Simulation summary

According to HSE06 hybrid DFT, LuNi₄P₂ in P4₂/mnm (DFT-r2SCAN optimised crystal structure) has a ballistic conductance per unit area across the (001) plane of 0.445 ×10¹⁵ S/m², a ballistic conductance per unit area across the (100) plane of 0.496 ×10¹⁵ S/m², a ballistic conductance per unit area across the (110) plane of 0.509 ×10¹⁵ S/m², a ballistic conductance per unit area across the (101) plane of 0.466 ×10¹⁵ S/m² and a ballistic conductance per unit area across the (111) plane of 0.474 ×10¹⁵ S/m².

At the r²SCAN + spin-orbit coupling level, Lu2Au in Pnma (r2SCAN structure, axes b < a < c) shows a ballistic conductance per unit area across the (111) plane of 0.196 ×10¹⁵ S/m².

At the r2SCAN meta-GGA level, BaMg4Si3 in P4/mmm (r2SCAN structure) shows a ballistic conductance per unit area across the (001) plane of 0.0482 ×10¹⁵ S/m², a ballistic conductance per unit area across the (100) plane of 0.0676 ×10¹⁵ S/m², a ballistic conductance per unit area across the (110) plane of 0.0716 ×10¹⁵ S/m², a ballistic conductance per unit area across the (101) plane of 0.0678 ×10¹⁵ S/m² and a ballistic conductance per unit area across the (111) plane of 0.0699 ×10¹⁵ S/m².

According to TASK, L10 PdZn in P4/mmm (remark: not checked against measurements) has a ballistic conductance per unit area across the (001) plane of 0.920 ×10¹⁵ S/m², a ballistic conductance per unit area across the (100) plane of 0.634 ×10¹⁵ S/m², a ballistic conductance per unit area across the (110) plane of 0.543 ×10¹⁵ S/m², a ballistic conductance per unit area across the (101) plane of 0.705 ×10¹⁵ S/m², a ballistic conductance per unit area across the (111) plane of 0.668 ×10¹⁵ S/m² and a mean ballistic G/A, averaged over all planes of 0.691 ×10¹⁵ S/m².

According to HSE06 hybrid DFT, YIr2Si2 in P4/nmm (r2SCAN structure) has a ballistic conductance per unit area across the (001) plane of 0.217 ×10¹⁵ S/m², a ballistic conductance per unit area across the (100) plane of 0.554 ×10¹⁵ S/m², a ballistic conductance per unit area across the (110) plane of 0.548 ×10¹⁵ S/m², a ballistic conductance per unit area across the (101) plane of 0.525 ×10¹⁵ S/m² and a ballistic conductance per unit area across the (111) plane of 0.530 ×10¹⁵ S/m².

At the r2SCAN meta-GGA level, Al₅W in P6₃22 (remark: not checked against measurements) shows a ballistic conductance per unit area across the (0001) plane of 0.281 ×10¹⁵ S/m², a ballistic conductance per unit area across the (101̄0) plane of 0.319 ×10¹⁵ S/m², a ballistic conductance per unit area across the (112̄0) plane of 0.325 ×10¹⁵ S/m², a ballistic conductance per unit area across the (101̄1) plane of 0.306 ×10¹⁵ S/m² and a mean ballistic G/A, averaged over all planes of 0.305 ×10¹⁵ S/m².

At the HSE06 hybrid DFT level, BiCu in Pmma (r2SCAN cell and atomic positions, with c > a > b) (remark: without dispersion, so weakly bound layers or chains may lie too far apart) shows a ballistic conductance per unit area across the (111) plane of 0.441 ×10¹⁵ S/m².

According to HSE06 hybrid DFT, As₂LuNi₄ in P4₂/mnm (DFT-r2SCAN optimised crystal structure) has a ballistic conductance per unit area across the (001) plane of 0.509 ×10¹⁵ S/m², a ballistic conductance per unit area across the (100) plane of 0.440 ×10¹⁵ S/m², a ballistic conductance per unit area across the (110) plane of 0.458 ×10¹⁵ S/m², a ballistic conductance per unit area across the (101) plane of 0.498 ×10¹⁵ S/m² and a ballistic conductance per unit area across the (111) plane of 0.489 ×10¹⁵ S/m².

At the r2SCAN meta-GGA level, IrSiTi in Pnma (r2SCAN cell and atomic positions, with c > a > b) shows a ballistic conductance per unit area across the (001) plane of 0.452 ×10¹⁵ S/m², a ballistic conductance per unit area across the (100) plane of 0.369 ×10¹⁵ S/m², a ballistic conductance per unit area across the (010) plane of 0.453 ×10¹⁵ S/m², a ballistic conductance per unit area across the (110) plane of 0.411 ×10¹⁵ S/m², a ballistic conductance per unit area across the (101) plane of 0.430 ×10¹⁵ S/m² and a ballistic conductance per unit area across the (011) plane of 0.454 ×10¹⁵ S/m².

At the r2SCAN meta-GGA level, CdLaPd in P6̄2m (DFT-r2SCAN optimised crystal structure) shows a ballistic conductance per unit area across the (0001) plane of 0.511 ×10¹⁵ S/m², a ballistic conductance per unit area across the (101̄0) plane of 0.338 ×10¹⁵ S/m², a ballistic conductance per unit area across the (112̄0) plane of 0.340 ×10¹⁵ S/m² and a ballistic conductance per unit area across the (101̄1) plane of 0.493 ×10¹⁵ S/m².

At the r2SCAN meta-GGA level, Ga in Cmce (r2SCAN structure, axes a < c < b) shows a ballistic conductance per unit area across the (111) plane of 0.451 ×10¹⁵ S/m².

According to LAK, LiLaGe2 in Pnma (r2SCAN structure, axes b < a < c) has a ballistic conductance per unit area across the (001) plane of 0.120 ×10¹⁵ S/m², a ballistic conductance per unit area across the (100) plane of 0.134 ×10¹⁵ S/m², a ballistic conductance per unit area across the (010) plane of 0.201 ×10¹⁵ S/m², a ballistic conductance per unit area across the (110) plane of 0.193 ×10¹⁵ S/m², a ballistic conductance per unit area across the (101) plane of 0.129 ×10¹⁵ S/m² and a ballistic conductance per unit area across the (011) plane of 0.194 ×10¹⁵ S/m².

According to HSE06 hybrid DFT, CrB-type yttrium monosilicide (remark: not checked against measurements) has a ballistic conductance per unit area across the (001) plane of 0.695 ×10¹⁵ S/m², a ballistic conductance per unit area across the (100) plane of 0.194 ×10¹⁵ S/m², a ballistic conductance per unit area across the (010) plane of 0.280 ×10¹⁵ S/m², a ballistic conductance per unit area across the (110) plane of 0.212 ×10¹⁵ S/m², a ballistic conductance per unit area across the (101) plane of 0.536 ×10¹⁵ S/m² and a ballistic conductance per unit area across the (011) plane of 0.658 ×10¹⁵ S/m².

According to HSE06 hybrid DFT, Td-tantalum iridium tetratelluride (r2SCAN-optimized geometry with lattice parameters a < b < c) (remark: without dispersion, so weakly bound layers or chains may lie too far apart; its Fermi surface is small, so slight doping could change this greatly; this method found a gap on its coarse mesh, which may be false) has a ballistic conductance per unit area across the (001) plane of 0.00653 ×10¹⁵ S/m², a ballistic conductance per unit area across the (100) plane of 0.0622 ×10¹⁵ S/m², a ballistic conductance per unit area across the (010) plane of 0.00450 ×10¹⁵ S/m², a ballistic conductance per unit area across the (110) plane of 0.0595 ×10¹⁵ S/m², a ballistic conductance per unit area across the (101) plane of 0.0600 ×10¹⁵ S/m² and a ballistic conductance per unit area across the (011) plane of 0.00578 ×10¹⁵ S/m².

According to LAK, SrIrIn4 in Pmma (r2SCAN structure, axes b < c < a) has a ballistic conductance per unit area across the (111) plane of 0.282 ×10¹⁵ S/m².

According to r²SCAN + spin-orbit coupling, IrSn₄ in I4₁/acd (DFT-r2SCAN optimised crystal structure) has a ballistic conductance per unit area across the (001) plane of 0.242 ×10¹⁵ S/m², a ballistic conductance per unit area across the (100) plane of 0.310 ×10¹⁵ S/m², a ballistic conductance per unit area across the (110) plane of 0.313 ×10¹⁵ S/m², a ballistic conductance per unit area across the (101) plane of 0.312 ×10¹⁵ S/m² and a ballistic conductance per unit area across the (111) plane of 0.314 ×10¹⁵ S/m².

According to DFT (PBEsol), Ag2Te2O7 in Imma (r2SCAN structure, axes a < c < b) (remark: it has a gap, or nearly one, in some functional, so may be no metal) has a ballistic conductance per unit area across the (111) plane of 0.0560 ×10¹⁵ S/m².

According to HSE06 hybrid DFT, GaLu₆Ni₂ in Immm (r2SCAN-optimized geometry with lattice parameters a < b < c) has a ballistic conductance per unit area across the (001) plane of 0.159 ×10¹⁵ S/m², a ballistic conductance per unit area across the (100) plane of 0.271 ×10¹⁵ S/m², a ballistic conductance per unit area across the (010) plane of 0.192 ×10¹⁵ S/m², a ballistic conductance per unit area across the (110) plane of 0.236 ×10¹⁵ S/m², a ballistic conductance per unit area across the (101) plane of 0.229 ×10¹⁵ S/m² and a ballistic conductance per unit area across the (011) plane of 0.179 ×10¹⁵ S/m².

At the DFT (PBEsol) level, Ca2Pt2Cd in Immm (r2SCAN structure, axes a < b < c) shows a ballistic conductance per unit area across the (001) plane of 0.368 ×10¹⁵ S/m², a ballistic conductance per unit area across the (100) plane of 0.569 ×10¹⁵ S/m², a ballistic conductance per unit area across the (010) plane of 0.538 ×10¹⁵ S/m², a ballistic conductance per unit area across the (110) plane of 0.572 ×10¹⁵ S/m², a ballistic conductance per unit area across the (101) plane of 0.566 ×10¹⁵ S/m² and a ballistic conductance per unit area across the (011) plane of 0.504 ×10¹⁵ S/m².

At the DFT (PBEsol) level, BaPb₆Rh₃ in Cmcm (r²SCAN geometry, c < a < b setting) shows a ballistic conductance per unit area across the (001) plane of 0.425 ×10¹⁵ S/m², a ballistic conductance per unit area across the (100) plane of 0.259 ×10¹⁵ S/m², a ballistic conductance per unit area across the (010) plane of 0.0987 ×10¹⁵ S/m², a ballistic conductance per unit area across the (110) plane of 0.251 ×10¹⁵ S/m², a ballistic conductance per unit area across the (101) plane of 0.395 ×10¹⁵ S/m² and a ballistic conductance per unit area across the (011) plane of 0.420 ×10¹⁵ S/m².

At the DFT (PBEsol) level, MgZn2-type Re₂Y (DFT-r2SCAN optimised crystal structure) shows a ballistic conductance per unit area across the (0001) plane of 0.603 ×10¹⁵ S/m², a ballistic conductance per unit area across the (101̄0) plane of 0.504 ×10¹⁵ S/m², a ballistic conductance per unit area across the (112̄0) plane of 0.520 ×10¹⁵ S/m² and a ballistic conductance per unit area across the (101̄1) plane of 0.569 ×10¹⁵ S/m².

At the r²SCAN + spin-orbit coupling level, IrNbSi in Pnma (r2SCAN cell and atomic positions, with c > a > b) shows a ballistic conductance per unit area across the (111) plane of 0.157 ×10¹⁵ S/m².

According to RPBE, L12 Al₃Lu (remark: not checked against measurements) has a ballistic conductance per unit area across the (001) plane of 0.607 ×10¹⁵ S/m², a ballistic conductance per unit area across the (110) plane of 0.604 ×10¹⁵ S/m², a ballistic conductance per unit area across the (111) plane of 0.584 ×10¹⁵ S/m² and a mean ballistic G/A, averaged over all planes of 0.601 ×10¹⁵ S/m².

According to DFT (PBEsol), LuAuAl in P-62m (r2SCAN structure) has a ballistic conductance per unit area across the (0001) plane of 0.553 ×10¹⁵ S/m², a ballistic conductance per unit area across the (101̄0) plane of 0.359 ×10¹⁵ S/m², a ballistic conductance per unit area across the (112̄0) plane of 0.365 ×10¹⁵ S/m² and a ballistic conductance per unit area across the (101̄1) plane of 0.543 ×10¹⁵ S/m².

At the LAK level, AlB2-type VB2 in P6/mmm (remark: not checked against measurements) shows a ballistic conductance per unit area across the (0001) plane of 1.18 ×10¹⁵ S/m², a ballistic conductance per unit area across the (101̄0) plane of 0.991 ×10¹⁵ S/m², a ballistic conductance per unit area across the (112̄0) plane of 0.995 ×10¹⁵ S/m², a ballistic conductance per unit area across the (101̄1) plane of 1.05 ×10¹⁵ S/m² and a mean ballistic G/A, averaged over all planes of 1.04 ×10¹⁵ S/m².

At the LAK level, FeB-type titanium monosilicide in Pnma (remark: not checked against measurements) shows a ballistic conductance per unit area across the (111) plane of 0.239 ×10¹⁵ S/m² and a mean ballistic G/A, averaged over all planes of 0.236 ×10¹⁵ S/m².

According to r2SCAN meta-GGA, orthorhombic iridium monosilicide (r2SCAN cell and atomic positions, with c > a > b) (remark: the lattice has imaginary phonons at 295 K in one or more functionals) has a ballistic conductance per unit area across the (001) plane of 0.320 ×10¹⁵ S/m², a ballistic conductance per unit area across the (100) plane of 0.191 ×10¹⁵ S/m², a ballistic conductance per unit area across the (010) plane of 0.694 ×10¹⁵ S/m², a ballistic conductance per unit area across the (110) plane of 0.606 ×10¹⁵ S/m², a ballistic conductance per unit area across the (101) plane of 0.246 ×10¹⁵ S/m² and a ballistic conductance per unit area across the (011) plane of 0.643 ×10¹⁵ S/m².

According to LAK, Cu₂Lu in Imma (r2SCAN-optimized geometry with lattice parameters a < b < c) has a ballistic conductance per unit area across the (001) plane of 0.557 ×10¹⁵ S/m², a ballistic conductance per unit area across the (100) plane of 0.801 ×10¹⁵ S/m², a ballistic conductance per unit area across the (010) plane of 0.562 ×10¹⁵ S/m², a ballistic conductance per unit area across the (110) plane of 0.792 ×10¹⁵ S/m², a ballistic conductance per unit area across the (101) plane of 0.745 ×10¹⁵ S/m² and a ballistic conductance per unit area across the (011) plane of 0.563 ×10¹⁵ S/m².

At the DFT (PBEsol) level, delta-TaN in Fm-3m (r2SCAN structure) (remark: the lattice has imaginary phonons at 295 K in one or more functionals) shows a ballistic conductance per unit area across the (001) plane of 1.48 ×10¹⁵ S/m², a ballistic conductance per unit area across the (110) plane of 1.65 ×10¹⁵ S/m² and a ballistic conductance per unit area across the (111) plane of 1.69 ×10¹⁵ S/m².

According to RPBE, L10 GaTi in P4/mmm (remark: not checked against measurements) has a ballistic conductance per unit area across the (001) plane of 0.617 ×10¹⁵ S/m², a ballistic conductance per unit area across the (100) plane of 0.771 ×10¹⁵ S/m², a ballistic conductance per unit area across the (110) plane of 0.829 ×10¹⁵ S/m², a ballistic conductance per unit area across the (101) plane of 0.748 ×10¹⁵ S/m², a ballistic conductance per unit area across the (111) plane of 0.809 ×10¹⁵ S/m² and a mean ballistic G/A, averaged over all planes of 0.762 ×10¹⁵ S/m².

According to r2SCAN meta-GGA, GeMgNi in Pnma (r2SCAN cell and atomic positions, with c > a > b) has a ballistic conductance per unit area across the (001) plane of 0.495 ×10¹⁵ S/m², a ballistic conductance per unit area across the (100) plane of 0.409 ×10¹⁵ S/m², a ballistic conductance per unit area across the (010) plane of 0.658 ×10¹⁵ S/m², a ballistic conductance per unit area across the (110) plane of 0.599 ×10¹⁵ S/m², a ballistic conductance per unit area across the (101) plane of 0.473 ×10¹⁵ S/m² and a ballistic conductance per unit area across the (011) plane of 0.639 ×10¹⁵ S/m².

According to HSE06 hybrid DFT, beta-lithium aluminide (remark: not checked against measurements) has a ballistic conductance per unit area across the (001) plane of 0.145 ×10¹⁵ S/m², a ballistic conductance per unit area across the (110) plane of 0.145 ×10¹⁵ S/m², a ballistic conductance per unit area across the (111) plane of 0.142 ×10¹⁵ S/m² and a mean ballistic G/A, averaged over all planes of 0.145 ×10¹⁵ S/m².